DFT results

## rhombohedral Zn<sub>4</sub>Co<sub>3</sub> (R-3m), fixed Ir<sub>3</sub>Zn<sub>4</sub> cell
AM05 results
remark: doubtful: a control may not isolate what it is meant to, or may not be quite as described
magnetic moment: 0.41 Bohr magnetons per atom

## GaNi6Si (P4/mmm)
PBEsol results
magnetic moment: 0.09 Bohr magnetons per atom

## orthorhombic Cu<sub>2</sub>Fe<sub>3</sub>Rh<sub>2</sub>Ir (Fmmm)
LDA results
magnetic moment: 1.23 Bohr magnetons per atom

## cubic Ni<sub>7</sub>Rh (Fm-3m), -2.4% (001) biaxial strain, out-of-plane dimension fixed
PBEsol results
magnetic moment: 0.61 Bohr magnetons per atom

## orthorhombic VSe<sub>5</sub> (Cmcm), ferromagnetic configuration
r²SCAN-L results
magnetic moment: 0.17 Bohr magnetons per atom

## cubic Co<sub>2</sub>NbSb (Fm-3m)
SCAN results
magnetic moment: 0.99 Bohr magnetons per atom

## VSn2Se6 (C2/m), +3% uniaxial strain along [010]
MS-PBEl results
magnetic moment: 0.13 Bohr magnetons per atom

## tetragonal Co<sub>3</sub>Nb (I4/mmm)
r²SCAN results
magnetic moment: 0.69 Bohr magnetons per atom
lab value: Co3Nb (C15, Fd-3m): saturation moment per atom 0.128 μB